Calculated properties

With PBEsol, we obtain for SnCo₂Ti (P4/mmm) (-1% isotropic strain within the (001) plane) (remark: without LO-TO splitting) a highest zone-center phonon frequency of 269 cm-1. With HSE06, we obtain for TlAg₂CsSe₂ (P3̄m1) a volume of 29.9 Å³/atom. With MS1, we obtain for CuKH₃ (I4/mmm) a mean electron effective mass of 0.27 m_e. Calculations on GaW₂C (R3̄m) with LDA (remark: doubtful: it includes the strain energy of another functional's geometry) yield a formation energy of 0.11 eV/atom. With r²SCAN, we obtain for ordered Sn₀.₄Ge₀.₆S (Immm) a density of 4.734 g/cm³, a mean distance to the nearest neighbour of 2.726 Å, a lattice constant a of 3.910 Å, a lattice constant b of 5.578 Å, a lattice constant c of 19.80 Å and a mean distance from the S site to its 6 nearest neighbours of 2.786 Å. Calculations on LiAuZn2Ge (I4mm) with PBEsol yield a density of states within about 0.2 eV of the Fermi level of 0.362 states/eV per atom. With PET-MAD-S 1.6 (machine-learned potential), we obtain for Sn₄AgPt₂ (R3̄m) a shear modulus (Hill average) of 27.58 GPa, a Young's modulus (Hill average) of 74.38 GPa, an elastic constant C11 of 118.0 GPa, an elastic constant C12 of 67.62 GPa, an elastic constant C13 of 53.89 GPa and an elastic constant C33 of 149.5 GPa. With r²SCAN, we obtain for Rb3SiTe3 (C2/m) a lowest optical phonon at the zone centre (negative if imaginary) of 37.99 cm⁻¹. Calculations on RhCa₂ (Pnma) with PET-OMat-S (machine-learned potential) yield a formation energy of -0.31 eV/atom. Calculations on Hf₂TiWAlN₅ (Imm2) ([010] axis strained uniaxially by +2%) with PBEsol yield a density of states within about 0.2 eV of the Fermi level of 0.384 states/eV per atom, an energy relative to the unstrained cell of 6.751 meV/atom and a uniaxial stress, positive in tension of 10.21 GPa. With optB86b-vdW, we obtain for Cu3MnO4 (Cmmm) a theoretical band gap of 0.00 eV. With SevenNet-0 (machine-learned potential), we obtain for 2H-CuAlO2 (P63/mmc) (+1% biaxial strain in the (10-10) plane) an energy relative to the unstrained cell of 2.766 meV/atom and a mean in-plane stress, positive in tension of 4.262 GPa. With PET-OMat-S (machine-learned potential), we obtain for TaHf₄C₅ (I4/m) a shear modulus (Hill average) of 181.2 GPa, a Young's modulus (Hill average) of 436.8 GPa, an elastic constant C11 of 515.9 GPa, an elastic constant C12 of 121.6 GPa, an elastic constant C13 of 104.7 GPa and an elastic constant C33 of 529.8 GPa. Calculations on CrZr₆As₂ (P6̄2m) (at 10 GPa) with SevenNet-0 (machine-learned potential) yield a volume of 18.7 Å³/atom. With MS-B86bl, we obtain for C3H5AuClN (P21/m) a mean electron effective mass of 2.39 m_e. With PBEsol+D3(BJ), we obtain for MgBeZn4S6 (Cm) (+2% uniaxial strain along [100]) a theoretical smallest direct gap of 2.448 eV. Calculations on NiTiB (P3̄m1) with MACE-MPA-0 (machine-learned potential) yield a lowest optical phonon at the zone centre (negative if imaginary) of 88.73 cm⁻¹. Calculations on LaMnP2 (R-3m) with PET-OMat-S (machine-learned potential) yield an elastic constant C44 of 59.36 GPa, a Poisson's ratio (Hill average) of 0.344, a longitudinal speed of sound in a polycrystal of 5.600 km/s, a transverse speed of sound in a polycrystal of 2.732 km/s and an elastic Debye temperature of 344.8 K. With r²SCAN, we obtain for Ga₆Ni₂Co₃Rh (I4/mmm) a density of states within about 0.4 eV of the Fermi level of 0.342 states/eV per atom, a spin polarisation near the Fermi level of 10.55 % and a largest spin moment on one atom of 1.163 μB. With LDA, we obtain for MoTaTi₂C₃ (P1̄) (P1̄-type order, 80% pairs of dissimilar atoms) (remark: doubtful: it includes the strain energy of another functional's geometry) a formation energy of -0.69 eV/atom. Calculations on CoRu₃ (Imm2) with r²SCAN yield a Poisson's ratio (Hill average) of 0.268, a longitudinal speed of sound in a polycrystal of 6.600 km/s, a transverse speed of sound in a polycrystal of 3.717 km/s and an elastic Debye temperature of 525.6 K. Calculations on MgMoN2 (P63/mmc) (-1.5% biaxial strain in the (0001) plane) with PBEsol yield a mean electron effective mass of 0.67 m_e. Calculations on Ga₄In₃BN₈ (P3m1) with PET-OMAD-S (machine-learned potential) yield a formation energy of -0.22 eV/atom. With vdW-DF, we obtain for Ga₄Ti₂Hf (Immm) (at 16 GPa) a density of states within about 0.2 eV of the Fermi level of 0.414 states/eV per atom.